r2SCAN+rVV10 run on CdSbS3 (P-1) finished: lowest zone-center optical phonon frequency = 55 cm^-1, highest optical phonon frequency for q → 0 including the nonanalytic term = 479 cm^-1
r2SCAN+rVV10 run on ZnIn2Br4 (P21) finished: lowest zone-center optical phonon frequency = 13 cm^-1, highest optical phonon frequency for q → 0 including the nonanalytic term = 238 cm^-1, mean polar phonon frequency = 18 cm^-1
r2SCAN+rVV10 run on Bi2GeTe4 (R-3m) finished: lowest zone-center optical phonon frequency = 31 cm^-1, highest optical phonon frequency for q → 0 including the nonanalytic term = 156 cm^-1, mean polar phonon frequency = 41 cm^-1
r2SCAN+rVV10 run on Li2BaSrN2 (P-3m1) finished: lowest zone-center optical phonon frequency = -112 cm^-1, highest optical phonon frequency for q → 0 including the nonanalytic term = 505 cm^-1
r2SCAN+rVV10 run on Tl3In3TeS2 (P31m) finished: lowest zone-center optical phonon frequency = 32 cm^-1, highest optical phonon frequency for q → 0 including the nonanalytic term = 243 cm^-1
r2SCAN+rVV10 run on KGe5P7 (Pmc21) finished: lowest zone-center optical phonon frequency = 47 cm^-1, highest optical phonon frequency for q → 0 including the nonanalytic term = 434 cm^-1
r2SCAN+rVV10 run on Tl2TeS2 (Cmc21) finished: lowest zone-center optical phonon frequency = 17 cm^-1, highest optical phonon frequency for q → 0 including the nonanalytic term = 332 cm^-1
r2SCAN+rVV10 run on NaBP2O7 (P2/c) finished: lowest zone-center optical phonon frequency = -35 cm^-1, highest optical phonon frequency for q → 0 including the nonanalytic term = 1325 cm^-1
r2SCAN+rVV10 run on KSbP2Se6 (P21) finished: lowest zone-center optical phonon frequency = 41 cm^-1, highest optical phonon frequency for q → 0 including the nonanalytic term = 529 cm^-1, mean polar phonon frequency = 83 cm^-1
r2SCAN+rVV10 run on Te3O5F2 (P21) finished: lowest zone-center optical phonon frequency = 58 cm^-1, highest optical phonon frequency for q → 0 including the nonanalytic term = 827 cm^-1, lowest principal static relative permittivity = 10.53
r2SCAN+rVV10 run on rock-salt NaF (Fm-3m) finished: lowest zone-center optical phonon frequency = 273 cm^-1, highest optical phonon frequency for q → 0 including the nonanalytic term = 428 cm^-1
r2SCAN+rVV10 run on K3Ba3AsP2 (Cmcm) finished: lowest zone-center optical phonon frequency = 35 cm^-1, highest optical phonon frequency for q → 0 including the nonanalytic term = 239 cm^-1, mean polar phonon frequency = 88 cm^-1
r2SCAN+rVV10 run on CsGeBrCl2 (P31) finished: lowest zone-center optical phonon frequency = 26 cm^-1, highest optical phonon frequency for q → 0 including the nonanalytic term = 288 cm^-1, mean polar phonon frequency = 63 cm^-1
PBEsol run on Li5Sr (P6/mmm) finished: lowest zone-center optical phonon frequency = 79 cm^-1, frequency of the highest optical mode at q = 0 neglecting LO–TO splitting = 351 cm^-1, frequency of Sr vibrating in phase with its periodic images = 68 cm^-1
r2SCAN+rVV10 run on Li4Ge4Te3Se3 (Cm) finished: lowest zone-center optical phonon frequency = -24 cm^-1, highest optical phonon frequency for q → 0 including the nonanalytic term = 390 cm^-1
r2SCAN+rVV10 run on NaMgBO3 (C2/m) finished: lowest zone-center optical phonon frequency = -51 cm^-1, highest optical phonon frequency for q → 0 including the nonanalytic term = 1411 cm^-1
r2SCAN+D4 run on bismuth bromide (P21/c) finished: lowest zone-center optical phonon frequency = 25 cm^-1, highest optical phonon frequency for q → 0 including the nonanalytic term = 194 cm^-1, lowest principal static relative permittivity = 5.15
r2SCAN+rVV10 run on LuYCl3 (C2/m) finished: lowest zone-center optical phonon frequency = 71 cm^-1, highest optical phonon frequency for q → 0 including the nonanalytic term = 272 cm^-1
r2SCAN+rVV10 run on ZnIr2Te4 (Fd-3m) finished: lowest zone-center optical phonon frequency = 71 cm^-1, frequency of the highest phonon mode = 209 cm^-1
r2SCAN+rVV10 run on NaPb2Br5 (C2/c) finished: lowest zone-center optical phonon frequency = 25 cm^-1, highest optical phonon frequency for q → 0 including the nonanalytic term = 209 cm^-1, mean polar phonon frequency = 32 cm^-1
r2SCAN+rVV10 run on pyrite-type CdSe2 (Pa-3) finished: lowest zone-center optical phonon frequency = 41 cm^-1, frequency of the highest phonon mode = 272 cm^-1
r2SCAN+rVV10 run on Li2PdS2 (Immm) finished: lowest zone-center optical phonon frequency = 85 cm^-1, highest optical phonon frequency for q → 0 including the nonanalytic term = 502 cm^-1
r2SCAN+rVV10 run on LuAg3Sc2S6 (P-31m) finished: lowest zone-center optical phonon frequency = 37 cm^-1, highest optical phonon frequency for q → 0 including the nonanalytic term = 357 cm^-1
r2SCAN+rVV10 run on Al2TeSe4 (I4/m) finished: lowest zone-center optical phonon frequency = 94 cm^-1, highest optical phonon frequency for q → 0 including the nonanalytic term = 418 cm^-1
r2SCAN+rVV10 run on ZrTiS4 (P2/m) finished: lowest zone-center optical phonon frequency = 49 cm^-1, highest optical phonon frequency for q → 0 including the nonanalytic term = 371 cm^-1
r2SCAN+rVV10 run on K4HgP2 (R-3m) finished: lowest zone-center optical phonon frequency = 52 cm^-1, highest optical phonon frequency for q → 0 including the nonanalytic term = 365 cm^-1
r2SCAN+rVV10 run on half-Heusler TiRhSb finished: lowest zone-center optical phonon frequency = 210 cm^-1, highest optical phonon frequency for q → 0 including the nonanalytic term = 283 cm^-1, mean polar phonon frequency = 232 cm^-1
r2SCAN+rVV10 run on thallium fluoride (F-43m) finished: lowest zone-center optical phonon frequency = 165 cm^-1, highest optical phonon frequency for q → 0 including the nonanalytic term = 252 cm^-1, mean polar phonon frequency = 165 cm^-1
r2SCAN+rVV10 run on Pb3IBrF4 (I4mm) finished: lowest zone-center optical phonon frequency = 30 cm^-1, highest optical phonon frequency for q → 0 including the nonanalytic term = 340 cm^-1, lowest principal static relative permittivity = 16.20
r2SCAN+rVV10 run on Tl3SbS3 (R3m) finished: lowest zone-center optical phonon frequency = 34 cm^-1, highest optical phonon frequency for q → 0 including the nonanalytic term = 332 cm^-1, mean polar phonon frequency = 77 cm^-1
r2SCAN+rVV10 run on CsLaS2 (R-3m) finished: lowest zone-center optical phonon frequency = 58 cm^-1, highest optical phonon frequency for q → 0 including the nonanalytic term = 279 cm^-1, frequency of the softest polar mode = 102 cm^-1, birefringence Δn at zero frequency = 0.78
r2SCAN+rVV10 run on Rb2NaAu3Sb2 (R-3m) finished: lowest zone-center optical phonon frequency = -62 cm^-1, highest optical phonon frequency for q → 0 including the nonanalytic term = 194 cm^-1